Simulation summary

* indium gallium oxide (amorphous, 1 In per 1 Ga), O vacancy (charge +1; the missing O was bonded to 2 In and 1 Ga; nearest metals In at 2.1 Å, In at 2.3 Å, Ga at 3.3 Å, In at 3.4 Å and In at 3.6 Å): HSE06 (remark: not checked against measurements; a learned potential made the glass; it may ionize in a larger cell) energy above the average of the two neighbouring charge states (positive values indicate a form that is never stable) 1.11 eV
* cubic Y2O3, Hf_Y-N_O pair, charge +1, spin 1/2, on the Y site with 6 O at a mean 2.28 Å, about C1 symmetry, nucleus: O with 4 Y at 2.21 to 2.34 Å, 4.66 Å from the atom with the most spin: HSE06 PAW-sphere p spin population of the atom 0.011 electrons
* clean Cu(111), O atom (bonded to C and Si) of intact adsorbed SiMe(OMe)3, coverage 1.14 per nm²: r2SCAN ΔSCF on r2SCAN+rVV10 geometries (remark: not checked against measurements) initial-state part of the O 1s shift (relative to O bonded to C and Si in gaseous SiMe(OMe)3, after adding the adsorbate-free surface's work function) 1.72 eV
* CH3CH2OH* → CH3CH2O* + H* on Mo(110) already carrying 10.7 × 10¹⁴ CO/cm², 1.12 nm² cell: harmonic transition-state theory on RPBE//rev-vdW-DF2 log10 kb (s⁻¹ per site, unit coverages) at 300 °C 3.1
* interstitial hydrogen close to the interface of SiO2 with the (1-100) face of 4H-SiC, 1.7 Å into the amorphous SiO2 from interface 1, bonded to 1 O at charge +1, bonded to 1 O at charge -1: HISS (remark: one site in one model; its rebonding leaves an atom further out short of a bond; involves a charge that breaks a bond of the interface's own; the H stays a proton, with its electrons on the stack's own atoms; the same calculation in HSE06 missed its lab check) thermodynamic transition level ε(+1/0) relative to the 4H-SiC valence band maximum 1.23 eV, thermodynamic transition level ε(0/-1) relative to the 4H-SiC valence band maximum 2.43 eV
* TiAlN2 (I4_1/amd), bromine diffusing interstitially, at rest Br takes a site of N and pushes that atom out: r²SCAN (remark: not checked against measurements; the small cell strains the interstitial, raising its energy; the small cell strains the saddle, raising its energy; a lower path may have been missed; by separate channels that join only at a higher energy) migration energy Em within the (001) plane excluding ZPE 4.10 eV, ZPE-corrected diffusion barrier in the (001) plane 4.09 eV
* subsurface N (interstitial) at stepped Ru(10-15), the most weakly bound atom of an adsorbed layer of 9.9 N atoms/nm² (10 per cell), with the others left on the surface, most stable site up to 2.15 Å deep: RPBE on rescaled rev-vdW-DF2 geometries (remark: the same calculation in rev-vdW-DF2 missed its lab check on pure metals; reference state: metastable, as a structure with two adatoms bonded lies lower) energy with respect to surface-adsorbed N 0.15 eV
* hydroxylated wurtzite ZnO(0001), with 5.6 bridging OH per nm², C atom (in C4H12GaN2; bonded to 3 H and N; C-N 1.44 Å; one of 2 alike) of the adsorbed product of the step O-H* + Ga(NMe2)3 → O-Ga(NMe2)2* + HNMe2, coverage 0.92 per nm²: PBEsol ΔSCF on r2SCAN+rVV10 geometries (remark: its lab check passed, but had no case like this; the slab has an unscreened polarization field; the slab's own field lowers the top's lines by roughly 0.2 eV against the substrate's; the product may have lower forms) EB(C 1s) (adsorbate-free surface E_vac = 0, calibrated to one experimental line) 288.54 eV
* indium gallium oxide (amorphous, 2 In per 1 Ga), Ga atom (bonded to 4 O; to 5 O without the defect; 3.93 Å from the defect) at an O vacancy holding two H (charge +2; as one H on metal and a hydroxyl; the missing O was bonded to 2 In and 2 Ga; nearest metals Ga at 1.8 Å, Ga at 1.9 Å, In at 2.7 Å, In at 3.2 Å and Ga at 3.5 Å): LAK on r2SCAN geometries (remark: such values missed their lab check; a learned potential made the glass; includes a lasting rearrangement of the glass) C_Q(⁷¹Ga) 23.9 MHz
* the aqueous oxidation of the Ge-Si bond of Ge(OH)3-SiH3 (a cluster model of SiGe) by H2O2 with NH3, 3 further explicit waters, etchant at 1 mol/L, its parts already together, multistep oxidation: ωB97M-V/SMD//B3LYP-D4 (remark: this method missed its lab check) G(reactant complex) − G(separated reactants) at 25 °C 18.5 kJ mol⁻¹, ΔG‡(TS1) vs. separated reactants (Si–O formation, 25 °C) 41.4 kJ mol⁻¹, Gibbs free energy change from the isolated reactants to the first intermediate, in which the bond remains intact, at 25 °C 26.2 kJ mol⁻¹, G_IM2 − ΣG(isolated reactants) at 25 °C (bond-cleaved intermediate with the vacated site unoccupied) -28.4 kJ mol⁻¹, Gibbs energy of the third transition state relative to the separated reactants (Ge-O forms, O-O breaks and 2 H transfers, 25 °C) 36.2 kJ/mol, relative free energy of the product complex (PC) at 25 °C, with the sum of the isolated reactants set to zero -439.4 kJ mol⁻¹
* Li_Ta in a-Ir45Ta55, mean over sites: r²SCAN (remark: not checked against measurements; a learned potential made the glass; only 2 sites gave a value) E_sub (vs. bulk Li and bulk Ta) 0.86 eV
* 16-formula-unit rock-salt MgO supercell with 1 Zr_Mg and 2 Li_Mg, lowest arrangement found, stress-free, space group Cm, pseudocubic axes a ≤ b ≤ c, single domain at 0 K and fixed strain: GGA-PBEsol (remark: the same calculation in r2SCAN+rVV10 missed its lab check; r2SCAN+rVV10 misses the rise in permittivity seen in real (Be,Mg)O films) avg. static dielectric constant κ 12.6, static relative permittivity along the a axis 12.4, static κ along the b axis 12.8, static dielectric tensor component εcc 12.5
* ferroelectric orthorhombic HfO2, N_O-N_O pair, in its lowest form at each charge: HSE06 (remark: not checked against measurements) V_rel (q = +3, EF = VBM) 12.1 Å^3, relaxation volume of the defect with charge +3, electron chemical potential at the CBM 16.3 Å^3
* the gas-phase protolysis RhClI2 + HI → RhI3 + HCl: transition-state theory with Eckart tunneling on r2SCAN-D4//ωB97X-D3(BJ) (remark: the same calculation in ωB97M-V missed its lab check on rates; a ground state's spin is unsure; overstated, as the saddle lies below the reactants) log10 k_HPL at 100 °C (k in cm³/molecule/s) -9.7, log10 k_HPL at 200 °C (k in cm³/molecule/s) -9.7, log10 k_HPL at 300 °C (k in cm³/molecule/s) -10.1, log10 k_HPL at 400 °C (k in cm³/molecule/s) -10.5
* antiparallel bilayer of GaSe-type AlSe on PtSe2 sliding from AbC AccA to AbC BaaB stacking, sites lettered from the bottom, anions in capitals, strained to a common lattice: optB86b-vdW (remark: not checked against measurements; sensitive to the choice of valence shells) interlayer binding energy (in AbC BaaB stacking) 20.41 meV/Å², E_barrier for interlayer sliding out of AbC BaaB stacking 17.97 meV per unit cell, sliding barrier per area (out of AbC BaaB stacking) 1.491 meV/Å², activation energy for interlayer sliding from AbC AccA stacking 16.90 meV per unit cell, peak interlayer shear stress (out of AbC BaaB stacking) 341 MPa
* β-ZrF4 (-111) facet, ligand transfer F* + Zn(C2H5)2 → C2H5* + ZnF(C2H5), which hands C2H5 to a top Zr atom (originally bonded to 6 F), 1.80 nm² cell: transition-state theory on HSE06-D3(BJ)//r2SCAN+rVV10 (remark: r2SCAN+rVV10 missed its lab check on barriers; a lower path may exist; the products lie above the transition state) log10(k/s⁻¹) from the adsorbed state at 150 °C 6.0, log10(k/s⁻¹) from the adsorbed state at 250 °C 7.0, log10(k/s⁻¹) from the adsorbed state at 350 °C 7.6
* O3 adsorbed on a free monolayer of MoSe2, coverage 0.66 per nm², intact: r2SCAN+rVV10 (remark: the gap nearly closes, so it's sensitive to the cell and method) min. nonbonded d(O···Se), O in adsorbate, Se in surface 2.93 Å, largest change in O–O bond distance upon adsorption 0.017 Å
* bare GaN(10-10), C atom (bonded to 3 H and Pt; C-Pt 2.07 Å) of intact adsorbed Pt(MeCp)Me3, coverage 1.01 per nm²: r2SCAN+rVV10 (remark: partly dissociated, with a bond stretched by over 18%; at best metastable, as a reacted form is lower) shortest C-H bond distance 1.09 Å, longest C-H bond distance 1.10 Å, height above the topmost non-hydrogen atom of the adsorbate-free surface 2.2 Å
* zincblende GaP, S_P-V_Ga pair, in its lowest form at each charge: HSE06 (remark: not checked against measurements) lowest principal elastic dipole moment at charge -2 and EF = Ev (positive sign: defect expands the lattice) -6.5 eV, intermediate principal value of the elastic dipole tensor (positive = expansive) for charge state -2, Fermi level at the VBM -6.5 eV, largest eigenvalue of the defect force-dipole tensor at charge -2, with the Fermi level at the valence band edge (positive when the defect expands the lattice) -5.6 eV
* the aqueous oxidation of the Si-H bond of Si(SiH3)2(OH)-H (a cluster model of silicon) by peracetic acid with HF, 3 further explicit waters, etchant at 1 mol/L, its parts already together, an alternative to the lowest path found, one-step oxidation: LC-ωPBE-D3(BJ)/SMD//B3LYP-D4 (remark: this method missed its lab check) ΔG‡ at 25 °C (maximum rise in G from the reactants or any prior minimum) 151.1 kJ mol⁻¹
* surface reaction CH3NH* → CH3* + NH* on the Si termination of HfSi(210) indexed with b < c < a: RPBE//rev-vdW-DF2 (remark: not checked against measurements) reaction energy for separately adsorbed reactants and products -0.46 eV
* HfZrO4 (Pc), Ga_Hf-Ta_Hf pair, an ordered alloy, in its lowest form at each charge: DD-r2SCAN (remark: not checked against measurements) V_rel (q = -2, EF = VBM) 4.1 Å^3, relaxation volume of the defect with charge -2, electron chemical potential at the CBM -0.3 Å^3, strain derivative of the defect formation energy, dE_f/dε, for biaxial tension in the (001) plane, q = -2, EF at the VBM -203 meV/%, first derivative of the defect formation energy with respect to tensile strain, [100] uniaxial stress, q = -2, Fermi level pinned at the top of the valence band -95 meV/%
* gaseous RhBr(CO), name: bromo(carbonyl)rhodium: G0W0@ωB97X-D3(BJ)//ωB97X-D3(BJ) (remark: not checked against measurements) binding energy of occupied level 1, counted from the highest, with levels of like energy grouped 9.3 eV, binding energy of occupied level 2, counted from the highest, with levels of like energy grouped 9.4 eV, binding energy of occupied level 3, counted from the highest, with levels of like energy grouped 10.1 eV, binding energy of occupied level 4, counted from the highest, with levels of like energy grouped 10.6 eV, binding energy of occupied level 5, counted from the highest, with levels of like energy grouped 10.9 eV, binding energy of occupied level 6, counted from the highest, with levels of like energy grouped 11.3 eV
* NbB2 (P6/mmm), F trapped at a vacancy of Nb, F next to 1 B, host B displaced off the lattice sites, including the vacancy's formation, F taken from HF with release of H2, removed Nb referred to the pure element: r²SCAN (remark: not checked against measurements; the real crystal is probably full of vacancies, unlike this ideal one) E_sol (no ZPE) 4.08 eV, E_sol (with ZPE) 4.06 eV
* amorphous Ga2O3, O atom (neighbours Ga at 1.81 Å (which has 4 O), Ga at 1.83 Å (4 O)), defect-free, quenched sample 5, 1 eV broadening, energy scale calibrated to ZnO's measured peak: r2SCAN with half a core hole (remark: such values missed their lab check; a learned potential made the glass) O K-edge XANES onset energy at σ = 0.25 Mb 532.51 eV, O K-edge XAS centroid (528–548 eV) 538.84 eV, photon energy of the 1st of 3 absorption maxima at the oxygen K edge 535.0 eV, energy of the 2nd of 3 maxima in the oxygen K-edge X-ray absorption spectrum 539.9 eV, O K-edge XANES peak position (peak 3 of 3) 546.1 eV
* indium zinc oxide (amorphous, 1 In per 5 Zn), O atom (bonded to 4 Zn at 1.91 to 2.03 Å), defect-free, quenched sample 3: LAK on r2SCAN geometries (remark: such values missed their lab check; a learned potential made the glass) C_Q(¹⁷O) -2.54 MHz
* gaseous B2H6, name: diborane: binary-encounter-Bethe (BEB) theory on Hartree-Fock orbitals with an ωB97M-V threshold (remark: this method missed its lab check) peak value of the total electron ionisation cross-section Q_ion 5.91 Å²
* baddeleyite (ZrO2), Mg_Zr-Nb_Zr pair, charge -2, spin 1/2, about C1 symmetry, nucleus: Zr with 7 O at 2.06 to 2.28 Å, 3.44 Å from the atom with the most spin: DD-PBE0 on HSE06 geometries (remark: not checked against measurements) e²qQ/h (⁹¹Zr) -23.3 MHz
* OH-terminated α-Al2O3(0001) with a bridging-OH coverage of 15.3 per nm², reaction O-H* + CoCp(CO)2 → O-Co(CO)2* + CpH (first ligand exchange), 1.37 nm² cell: r2SCAN+rVV10 (remark: not checked against measurements; other bonds change too) reaction energy from separated reactants to separated products 0.75 eV
* amorphous In-Ga-Zn-O (In:Ga:Zn = 5:1:3), O atom (bonded to 2 In and 2 Zn; 3.00 Å from the defect) at interstitial H (charge +1; as a hydroxyl; nearest metals Zn at 2.6 Å, In at 2.6 Å, In at 2.7 Å, In at 2.7 Å and In at 2.8 Å): r²SCAN (remark: such values missed their lab check; a learned potential made the glass) C_Q(¹⁷O) -1.72 MHz, EFG asymmetry parameter η 0.46
* rocksalt MgO, B_Mg-N_O pair, charge +1, spin 1/2, about Cs symmetry, nucleus: Mg with 5 O at 1.99 to 2.18 Å, 1 N at 2.23 Å and 1 B at 2.46 Å, 2.23 Å from the atom with the most spin, mean of 2 alike: r2SCAN on HSE06 geometries (remark: this charge is never the stable one) ²⁵Mg quadrupolar coupling constant CQ 2.01 MHz, integrated spin magnetization in the atom's Voronoi volume 0.009 electrons
* a-InGaZnO4 (cooling rate 270 K/ps), O atom (bonded to 1 In, 2 Ga and 1 Zn; 3.44 Å from the defect) at interstitial H (charge +1; as a hydroxyl; nearest metals Zn at 2.3 Å, Zn at 2.6 Å, In at 2.7 Å, Ga at 2.7 Å and Zn at 2.7 Å): LAK on r2SCAN geometries (remark: such values missed their lab check; a learned potential made the glass) C_Q(¹⁷O) 2.95 MHz